First-principles data

tetragonal MgF2, point defect Ag_i | DD-RSH-CAM (remark: a lower state may be missing; the carriers may be the host's own; a charge may not be stable; a further charge may be stable; the guest may have taken a host atom's site; this method missed its lab check) | q_max (stable charge states): 3 e
clean β-Si3N4(0001) slab, N atom (bonded to 2 C and Hf, and to Si of the surface; one of 2 alike) of intact adsorbed HfCp(NMe2)3, at a coverage of 0.67/nm² | r²SCAN+rVV10 (remark: the surface is metastable, as it has a lower form; partly dissociated, with a bond stretched by over 18%; at best metastable, as a reacted form is lower) | bond distance R(N–C): 1.49 Å | bond distance R(N–Hf): 2.36 Å | N–Si(surf) bond length: 1.79 Å | z − z(top heavy atom of the adsorbate-free surface): 1.3 Å
O-deficient site (V_O) with added N close to the a-HfO2/a-Al2O3 interface, in the amorphous Al2O3, 0.1 Å away from interface 1 | HSE (remark: one site in one model; this method missed its lab check) | 14N isotropic hyperfine interaction at the main spin-bearing atom, charge state 0: 21.0 MHz
F–Si(100)(2×1) with one Si–F bond per dimer atom, C atom (bonded to H, 2 C and Zr; one of 5 alike) of intact adsorbed ZrCp(NMe2)3, at a coverage of 0.85/nm² | r²SCAN ΔSCF on r²SCAN+rVV10 geometries (remark: its lab check passed, but had no case like this; at best metastable, as a reacted form is lower) | C 1s BE (vs. E_vac of the adsorbate-free surface, one-point calibration to experiment): 290.71 eV
Sb_Ti-doped cubic SrTiO3 (Pm-3m) at 6.25% Ti-site occupancy (1.0×10^21 cm^-3), neutral dopants arranged periodically, fixed undoped r2SCAN cell, without spin-orbit interaction | TASK on r²SCAN geometries (remark: the same calculation in HSE06 missed its lab check; forms that distort the whole host were lower) | calculated change in Eg with doping (host-like valence edge to host-like conduction edge): 0.202 eV
2H-phase MoSe2 (P63/mmc) with 4.17% Zr-for-Mo substitution (dopant concentration 6.7×10²⁰ cm⁻³), non-SOC calculation, bulk layered phase, ordered array of charge-neutral dopants, undoped lattice constants from r2SCAN+rVV10 | TASK on r²SCAN+rVV10 geometries (remark: not checked against measurements; its carriers are neither clearly free nor bound) | shift of the conduction band minimum on doping, referenced to the host atomic cores: 0.036 eV | Bloch character retained by the conduction band edge: 94 % | percentage contribution of zirconium to the conduction band minimum (CBM): 0.2 %
clean Ta(110), ordered monolayer of the sulfonic acid C8H18O3S (R-SO3H → RSO3* + ½ H2, R = octyl), grafting density 5.21 molecules/nm², 2 per simulation cell | optB88-vdW on rev-vdW-DF2 geometries (remark: not checked against measurements) | reaction energy per molecule relative to the uncoated surface and gas-phase molecules (negative = favorable): -3.41 eV
reaction Ir(EtCp)(CO)2* → Ir(EtCp)(CO)* + CO* on Ir(111) | RPBE//rev-vdW-DF2 (remark: an adsorbate's ring lies on the surface, and has nearly left its metal; the top lies below the separated reactants or products) | energy barrier for the surface reaction from the adsorbed initial state: -0.22 eV
4H-SiC in P6_3mc, #186, Si_C-Mg_Si, 4H polytype, charge -1, C3v symmetry, local vibrational mode: the 3rd highest of 4, 2-fold degenerate, in a phonon gap | r²SCAN | kinetic energy distribution (KED) fraction for one carbon atom 2.40 Å from the defect's magnesium: 0.19 | squared amplitude of the normalized mass-weighted eigenvector on a C atom 2.03 Å from the defect Mg, largest of 3 such values: 0.17 | 2nd highest kinetic energy distribution (KED) fraction among the 3 carbon atoms 2.03 Å from the defect's magnesium: 0.16 | kinetic energy fraction of the mode localised on the 3rd largest contributor of the 3 C neighbours at 2.03 Å from the defect Mg: 0.15 | mode kinetic energy fraction on the defect Mg: 0.11 | greater of the fractional contributions to the mode kinetic energy from the 2 Si neighbours 2.62 Å away from the Mg of the defect: 0.04
baddeleyite-type HfO2, Vac_O-N_O, 4-fold Hf-coordinated O site (mean distance 2.20 Å) and 3-fold Hf-coordinated O site (mean distance 2.08 Å), total magnetic moment 1 μB for q = +2 and 0 μB for q = +1, metastable configuration for q = +2 | HSE (remark: one charge is never the lowest (negative U); such values missed their lab check) | E(q = +2, Req of q = +1) − E(q = +2, Req of q = +2): 1.09 eV | HR factor, q = +2, starting at the q = +1 geometry: 38 | effective phonon energy ħΩ in charge state +2, along the +2/+1 configuration coordinate: 23 meV | E(q = +1, Req of q = +2) − E(q = +1, Req of q = +1): 1.30 eV | HR factor, q = +1, starting at the q = +2 geometry: 42 | effective phonon energy ħΩ in charge state +1, along the +2/+1 configuration coordinate: 26 meV
H-terminated Si0.5Ge0.5(100)-(2×1) (one H per dimer atom), N atom (in C9H17N2Zr; bonded to 2 C and Zr; one of 2 alike) of the adsorbed product of the step Si-H* + ZrCp(NMe2)3 → Si-Zr(C5H5)(NMe2)2* + HNMe2, at a coverage of 0.82/nm² | PBEsol ΔSCF on r²SCAN+rVV10 geometries (remark: its lab check passed, but had no case like this; one random arrangement of the alloy; the product may have lower forms) | N 1s BE (vs. E_vac of the adsorbate-free surface, one-point calibration to experiment): 402.84 eV
α-quartz SiO2 in P3_221, #154, Sn_Si-S_O, N↑ − N↓ equivalent to 1 μB at q = +3 and 0 μB at q = +2, higher-lying local minimum at q = +2 | HISS (remark: it has rearranged away from the named sites; one charge is never the lowest (negative U); an unsure charge correction; such values missed their lab check) | free-to-bound emission linewidth at 0 K (electron capture in charge state +3): 0.60 eV
free-standing SLG, one impact of a neutral 15 eV Ar atom, incident along the normal, aimed at a point 0.1 Å from the highest C atom, on a line that passes 0.10 Å from C at the top and 1.36 Å from C at the top, slab at 0 K | r²SCAN molecular dynamics (remark: not checked against measurements; one trajectory, not a mean) | exit energy of the reflected Ar: 0.93 eV | E_out/Ein for reflected Ar: 6.2 % | θf (scattered Ar, from normal): 0 ° | deflection angle of the reflected Ar from its incoming direction: 180 °
gas-phase silylation Cu(dmap)2 + SiH2Cl2 → Cu(SiHCl2)(dmap) + Hdmap, Hdmap: 1-dimethylamino-2-propanol, dmap: 1-dimethylamino-2-propoxide | PBE0-D3(BJ)//ωB97X-D3(BJ) (remark: not checked against measurements) | doublet-path TS enthalpy at 298 K, elementary step 2 of 2, from separated reactants: 36.1 kJ/mol
interstitially incorporated Au in amorphous Ru46W28N26, inserted into the largest voids, then relaxed, average over sites | RPBE on r²SCAN geometries (remark: not checked against measurements; a learned potential made the glass; the glass settled further at some sites) | solution energy with respect to elemental bulk Au: 1.24 eV
Mo in Im-3m, #229, interstitial C paired with interstitial O, separated by 3.79 Å, 1 host atom adjacent to both, 6 Mo around C, 5 Mo around O, 108-site supercell | RPBE on rescaled r²SCAN geometries (remark: not checked against measurements; the interaction reaches far, so further shells and periodic images may matter) | binding energy of the complex (positive if association is favoured): 0.421 eV
aqueous cleavage of the Si-As bond of SiF3-AsH2 (a cluster model of arsenic-doped silicon) by F⁻, 3 extra explicit H2O, [etchant] = 1 M, associative pathway | DLPNO-CCSD(T)/CBS//B3LYP-D4 plus ωB97M-V/SMD solvation (remark: this method missed its lab check) | Gibbs free energy at 25 °C of adduct intermediate Int1 referenced to the infinitely separated reactants: -16.4 kJ/mol | G_rel(TS2) at 25 °C (Si–O bond making, isolated reactants = 0): 8.2 kJ/mol | Gibbs free energy of the second intermediate (adduct) relative to the separated reactants at 25 °C: 0.7 kJ/mol | ΔG‡(TS3) relative to separated reactants (Si–As scission + 2 H transfers, 25 °C): 31.8 kJ/mol | G(product complex) − G(separated reactants) at 25 °C: -100.4 kJ/mol
Mg substituting for the Ga of a Ga dangling bond with three N back-bonds near the interface of Si3N4 on the polar faces of Al0.25Ga0.75N, cation-polar (0001) Al0.25Ga0.75N/Si3N4 interface #1, site 0.6 Å into Al0.25Ga0.75N | r²SCAN (remark: one site in one model; shallow levels aren't counted; the defect moves or rebonds away from this site) | most stable defect charge state with the Fermi energy at the valence-band maximum of Al0.25Ga0.75N: 0.00 e | q(EF = E_CBM), Al0.25Ga0.75N: -2 e
AlAs (F-43m) with Sn on 6.25% of the Al sites (1.4×10²¹ cm⁻³), periodic array of neutral dopants, at the undoped r2SCAN lattice, no spin-orbit coupling | LAK on r²SCAN geometries (remark: not checked against measurements; its carriers are neither clearly free nor bound) | mean energy of the majority-spin Sn s level in the conduction band (above the valence band edge): 2.31 eV | bottom of the majority-spin Sn s level in the conduction band (above the valence band edge): 2.07 eV | top of the majority-spin Sn s level in the conduction band (above the valence band edge): 2.57 eV | filling of the majority-spin Sn s level in the conduction band: 62 % | share on Sn of the majority-spin Sn s level in the conduction band: 30 %
H_i close to the Si(001)–HfSiO4 boundary, 0.1 Å into the Si from interface 1, the upper (001) face of Si against HfSiO4, bonded to 1 O at charge +1, bonded to 1 Si at charge -1 | r²SCAN (remark: one site in one model; shallow levels aren't counted; includes a wider rearrangement of the stack; its depth differs with its charge) | q(EF = E_VBM), Si: 1 e | equilibrium charge state at EF = EC in Si: -1 e
CH2CH(CH2)O* → CH2CHCH2* + O* on Rh(100) | harmonic transition-state theory on RPBE//rev-vdW-DF2 | 200 °C forward rate constant, log10(k/s⁻¹): 7.6 | 300 °C forward rate constant, log10(k/s⁻¹): 8.7 | 400 °C forward rate constant, log10(k/s⁻¹): 9.4 | base-10 logarithm of the per-site reverse rate constant in s⁻¹ at 300 °C and unit coverages: 1.4
bulk GaAs (F-43m) in which 3.12% of the arsenic sites are occupied by tin (impurity density 6.9×10²⁰ cm⁻³), neutral dopants arranged periodically, fixed undoped r2SCAN cell, without spin-orbit interaction | LAK on r²SCAN geometries (remark: not checked against measurements) | retained spectral weight (unfolded band, Fermi surface): 62 % | tin admixture in the band at the Fermi energy: 16 % | site-projected band weight at the Fermi surface (replaced atom, before doping): 2.2 %
Si-O bond-breaking step in wet etching of SiO2 (modeled by the Si(OH)2F-OSiH3 cluster) by liquid water, etchant at 1 mol/L, no additional explicit waters, associative path other than the lowest found | r²SCAN-D4/SMD//B3LYP-D4 (remark: this method missed its lab check) | overall free-energy barrier ΔG‡ (25 °C, largest climb from the reactants or any earlier minimum): 119.1 kJ/mol
Pca21 HfO2 with N replacing 3.12% of the anions and F replacing 3.12% of the anions, stress: 0, cell: Hf32O60N2F2, polarization reversal path: lowest found without constraints, formula units switched: 32 | r²SCAN+rVV10 (remark: not checked against measurements) | polarization reversal barrier: 62.8 meV per formula unit
a single W adatom at a close-packed step of Nb(110) | transition-state theory on PBEsol (remark: the same calculation in r2SCAN+rVV10 missed its lab check on barriers; the adatom is metastable, as it's lower once it enters or rearranges the surface; the prefactor is assumed, and may be tenfold off; only a scale, as the barrier is under 3 kT) | rate constant k(100 °C) per path for descent of the step by the exchange mechanism: 7.1e+10 s⁻¹ | rate constant k(250 °C) per path for descent of the step by the exchange mechanism: 1.7e+11 s⁻¹ | rate constant k(400 °C) per path for descent of the step by the exchange mechanism: 2.7e+11 s⁻¹
bulk InSb (F-43m) in which 6.25% of the antimony sites are occupied by germanium (impurity density 9.0×10²⁰ cm⁻³), neutral dopant repeated periodically, cell clamped at the dopant-free r2SCAN+rVV10 lattice, SO coupling ignored | TASK on r²SCAN geometries (remark: the same calculation in HSE06 missed its lab check) | optical band gap widening of the undoped host with the same number of holes in the rigid-band model: 0.624 eV | optical effective mass of the undoped host at the same hole concentration in the rigid-band approximation: 0.387 m_e | bare plasma frequency ωp of the pristine host under rigid-band p-type doping to the same carrier density: 1.79 eV
reactant complex of the gas-phase ligand exchange Ir(acac)3 + BH3 → IrH(acac)2 + BH2OC(CH3)(CHC(CH3)(O)), singlet; acac: acetylacetonate | PBE0-D3(BJ)//ωB97X-D3(BJ) (remark: not checked against measurements) | 298 K enthalpy referenced to the isolated reactants: -62.1 kJ/mol
monoclinic Ga2O3, O_i-H_i, N↑ − N↓ equivalent to 1 μB at q = 0 and 0 μB at q = -1, higher-lying local minimum at q = 0 | HSE06 + one-dimensional multiphonon theory (remark: one charge is never the lowest (negative U); the carrier changes its orbital on the way; such values missed their lab check badly, and real capture can be far faster) | σn (direct multiphonon, 300 K, q = 0): 4.9e-15 cm² | σn (direct multiphonon, 150 K, q = 0): 8.3e-15 cm² | σn (direct multiphonon, 450 K, q = 0): 3.4e-15 cm² | Cn (300 K, direct multiphonon capture, defect charge q = 0 before capture): 1.1e-07 cm³/s | activation energy of the electron capture cross-section near 300 K, charge state 0: -0.02 eV
ordered Ga0.25Al0.75P in P-43m, #215, point defect Ru_Ga, alloy with ordered site occupancies | HSE | nearest-neighbor Ru-P distance (charge state +1): 2.27 Å | displacement of Ru from the lattice site in charge state +1: 0.01 Å | nearest-neighbor Ru-P distance (charge state 0): 2.29 Å | displacement of Ru from the lattice site in charge state 0: 0.09 Å | nearest-neighbor Ru-P distance (charge state -1): 2.33 Å | displacement of Ru from the lattice site in charge state -1: 0.00 Å
hydroxyl-terminated hexagonal La2O3(0001) with a surface OH density of 10.0 nm⁻², C atom (in C6H18N3Zr; bonded to 3 H and N; one of 6 alike) of the adsorbed product of the step O-H* + Zr(NMe2)4 → O-Zr(NMe2)3* + HNMe2, at a coverage of 0.83/nm² | r²SCAN ΔSCF on r²SCAN+rVV10 geometries (remark: not checked against measurements; one of several forms of this termination; the surface is metastable, as it has a lower form; the product may have lower forms; a little less sure, as it converged slowly) | C 1s core-level shift (CLS) vs. gas-phase Zr(NMe2)4 C bonded to 3 H and N, mean of 8 alike atoms: -1.93 eV | screening contribution to the C 1s CLS vs. C bonded to 3 H and N in gas-phase tetrakis(dimethylamido)zirconium, mean of 8 such atoms: -0.98 eV
one added water molecule (whole or as two hydroxyls) in amorphous In-Zn oxide (In:Zn = 1:3), Fermi level at the conduction band minimum, against water vapour | HSE06 (relaxed in HSE06) (remark: a learned potential made the glass; not checked against measurements, and a related check on crystals missed; without dispersion) | spread (standard deviation) of the formation energy across near-void sites, charge state 0, dissociated into two hydroxyls: 0.32 eV
amorphous Ga-Zn-O with Ga:Zn = 5:1, O atom (bonded to 4 Ga; to 3 Ga without the defect; 3.36 Å from the defect) at interstitial H (charge -1; as a hydroxyl; nearest metals Zn at 2.2 Å, Ga at 2.6 Å, Ga at 2.7 Å, Ga at 2.8 Å and Ga at 2.9 Å) | r²SCAN (remark: such values missed their lab check; a learned potential made the glass; metals trap two of the electrons; includes a lasting rearrangement of the glass) | ¹⁷O C_Q: -3.04 MHz | asymmetry parameter of the nuclear quadrupole interaction: 0.64